Calculated properties

MgCd2Zn2O5 (space group I-4m2), +1.6% biaxial strain in the (001) plane by HSE06 => calculated minimum direct band gap 1.963 eV, 50th-percentile optical transition energy 8.521 eV
Cs₂AgRhF₆ (space group Fm3̄m, No. 225) by HSE06 => E_f -2.22 eV atom⁻¹